Simulation summary

compound, symmetry, system, theory, remark, result
As3GaIn2, Cc, "(010) surface, 19.0 Å film", PBEsol, -, E_vac − E_CBM 4.41 eV
GeO2Sn, P4/nmm, "neutral O monovacancy (next to 4 Ge), 32-atom cell, from the pure elements", SevenNet-0 (machine-learned potential), doubtful: it includes the strain energy of another functional's geometry, energy of formation 3.35 eV
I2La2P, P-3m1, "nanosheet, 2 layers", PBE+D3, -, calculated band gap 0.00 eV
InScO3, P3m1, "(11-20) surface, 11.8 Å film", PBEsol, -, E_vac − E_CBM 3.07 eV